According to BEEF-vdW, a (100)-oriented surface of tetragonal MgLaIrGe2 (#119) (8.3 Å film) has a density of electronic states g(E) within roughly 0.2 eV on either side of the Fermi level of 0.646 states/eV per atom.
At the HSE06 level, the (100) surface of Pt2ZnGa2 (P4/mbm) (10.4 Å film) shows a density of electronic states g(E) within roughly 0.2 eV on either side of the Fermi level of 0.366 states/eV per atom.
At the HSEsol level, a (110)-oriented surface of tetragonal Ru2Ir3Zn (#123) (7.6 Å film) shows a density of electronic states g(E) within roughly 0.2 eV on either side of the Fermi level of 0.721 states/eV per atom.
According to r2SCAN, monoclinic In2Ga2N3As (#8) has a density of electronic states g(E) within roughly 0.2 eV on either side of the Fermi level of 0.106 states/eV per atom, a G_H of 49.34 GPa, an E_Hill of 129.0 GPa, a Poisson's ratio (Hill) of 0.307, an empirically predicted hardness H_V of 7.451 GPa and a polycrystalline longitudinal sound velocity of 5.303 km s⁻¹.
At the r2SCAN level, tetragonal Ta5Rh4Pt (#123) shows a density of electronic states g(E) within roughly 0.2 eV on either side of the Fermi level of 0.696 states/eV per atom.
According to r2SCAN, the (10-10) surface of V2ZnN (P63/mmc) (7.4 Å film) has a density of electronic states g(E) within roughly 0.2 eV on either side of the Fermi level of 0.772 states/eV per atom.
At the LDA level, a (101) film of NbPd (about 9 Å thick ({111} on the underlying cubic axes), with Ta for the outermost Nb) shows a density of electronic states g(E) within roughly 0.2 eV on either side of the Fermi level of 0.912 states/eV per atom.
At the HSE06 level, cubic Ti3Te (#221) shows a density of electronic states g(E) within roughly 0.2 eV on either side of the Fermi level of 0.852 states/eV per atom.